{"compound": "ZrP2O6F2", "system": "sheet", "method": "PBEsol", "conduction band minimum below the vacuum level [eV]": 3.7}
{"compound": "monoclinic Rb2Ag2ZrSe2Te2", "space_group": "C2, #5", "system": "neutral interstitial selenium, 36-atom supercell, referenced to the pure elements", "method": "PBEsol", "formation energy [eV]": 0.5}
{"compound": "rhombohedral SmTlS2", "space_group": "R-3m, #166", "system": "neutral thallium-on-samarium antisite, 28-atom supercell, referenced to the pure elements", "method": "r²SCAN", "remark": "doubtful: it includes the strain energy of another functional's geometry", "formation energy [eV]": 3.8}
{"compound": "rhombohedral NaYSSe(11-20) surface", "space_group": "R3m, #160", "system": "6.0 Å thin film", "method": "HSE06", "ionization potential [eV]": 5.0}
{"compound": "monoclinic Lu3ScC2F4", "space_group": "Cm, #8", "method": "HSE06", "K_0 [GPa]": 90}
{"compound": "rhombohedral ScSnO2(11-20) surface", "space_group": "R-3m, #166", "system": "4.8 Å thin film", "method": "MS1", "remark": "doubtful: it includes the strain energy of another functional's geometry", "surface energy per unit area [J m-2]": 1.3}
{"compound": "Mo2Cr3Fe", "space_group": "R-3m", "method": "PBEsol", "mean density of states in a window of roughly ±0.4 eV centred on E_F [states/eV per atom]": 1.356}
{"compound": "Ba2SrIn", "space_group": "I-4", "method": "HSE06", "remark": "doubtful: it includes the strain energy of another functional's geometry", "formation enthalpy [eV per atom]": -0.2}
{"compound": "HgZnSSe", "space_group": "P2221", "system": "(110) surface, 4.1 Å film", "method": "HISS", "conduction band minimum below the vacuum level [eV]": 3.5}
{"compound": "tetragonal SrMg2PtIn", "space_group": "I4mm, #107", "system": "neutral magnesium-on-platinum antisite, supercell of 25 atoms", "method": "HSE06", "mean density of states in a window of roughly ±0.4 eV centred on E_F [states/eV per atom]": 0.470}
{"compound": "SrYGa4", "space_group": "I-4m2", "method": "PBEsol", "cell volume per atom [A^3/atom]": 22}
{"compound": "monoclinic gadolinium tantalate (GdTaO4)", "space_group": "P2/c, #13", "system": "chromium-for-tantalum substitution, 1 of 4 replaced", "method": "HSE06", "remark": "doubtful", "computed largest eigenvalue gap in the neighborhood of the Fermi level [eV]": 2.413}
{"compound": "MnFe2Ni", "space_group": "P-6m2", "system": "(11-20) surface, 3.7 Å film", "method": "HSE06", "remark": "doubtful", "workfunction [eV]": 3.5}
{"compound": "rhombohedral ThOHCl", "space_group": "R-3m, #166", "system": "sheet, 1-layer slab", "method": "rVV10", "cleaving energy [J m-2]": 0.3}
{"compound": "tetragonal Li2RaGeSe4(100) surface", "space_group": "I-42m, #121", "system": "10.5 Å thin film", "method": "MS0", "conduction band minimum below the vacuum level [eV]": 3.7}
{"compound": "Na5MoNO4", "space_group": "Cmcm", "system": "P substituting for N, 1 in 4", "method": "RS-DDH", "computed largest eigenvalue gap in the neighborhood of the Fermi level [eV]": 4.485, "computed energy of the lowest unoccupied state relative to the highest occupied state [eV]": 4.485}
{"compound": "orthorhombic FeAl5Cd", "space_group": "Ama2, #40", "method": "MACE-MPA-0 (machine-learned potential)", "K_0 [GPa]": 86}
{"compound": "VCu3Ru5", "space_group": "Imm2", "method": "r²SCAN+D3(BJ)-ATM", "computed band gap E_g [eV]": 0.0}
{"compound": "triclinic lithium aluminum molybdate (LiAlMo2O8)", "space_group": "P-1, #2", "system": "vanadium-for-molybdenum substitution (site 1 of 2), 1 of 8 replaced", "method": "r²SCAN", "total spin moment m_s of the cell [Bohr magnetons]": 1, "largest on-site spin moment [Bohr magnetons]": 0.670}
{"compound": "rhombohedral Al5P2As2Sb(11-20) surface", "space_group": "R3m, #160", "system": "8.0 Å thin film", "method": "HSE06", "mean distance to the closest neighbouring atom [Å]": 2.398, "separation of the film's two opposite outermost atomic planes [Å]": 7.284, "min. internuclear distance [Å]": 2.317}
{"compound": "hexagonal Ti3Se4", "space_group": "P63/m, #176", "system": "gallium-for-titanium substitution, x_Ga = 8.33%", "method": "r²SCAN+SOC", "mean density of states in a window of roughly ±0.4 eV centred on E_F [states/eV per atom]": 0.654}
{"compound": "trigonal Hf3TiSe8", "space_group": "P-3m1, #164", "method": "r²SCAN+D3(BJ)", "alloy formation enthalpy from the P-3m1 parent compounds HfSe2 and TiSe2 [meV per atom]": 11.29}
{"compound": "GaS", "space_group": "R-3m", "system": "Al substituting for S, 1 in 26", "method": "r²SCAN+rVV10", "lattice parameter a [Å]": 3.619, "c-axis lattice parameter [Å]": 22.89, "average bond length at the dopant site (3 nearest neighbors) [Å]": 2.456, "change in average atomic volume [%]": 0.080}
{"compound": "tetragonal Sc5MnCu4(110) surface", "space_group": "P4/mmm, #123", "system": "9.0 Å thin film", "method": "HISS", "computed band gap E_g [eV]": 0.0}